Computed values

[r2SCAN meta-GGA] Sr3In2Si4 (C2/m): interband ε_2 at 0.5 eV = 15, interband ε_2 at 0.75 eV = 8.0, interband ε_2 at 1 eV = 7.2, interband ε_2 at 1.25 eV = 14, interband ε_2 at 1.5 eV = 18, interband ε_2 at 2 eV = 18
[r2SCAN meta-GGA] La2PdAu (P2_1/m): interband ε_2 at 0.5 eV = 48, interband ε_2 at 0.75 eV = 28, interband ε_2 at 1 eV = 24, interband ε_2 at 1.25 eV = 21, interband ε_2 at 1.5 eV = 17, interband ε_2 at 2 eV = 11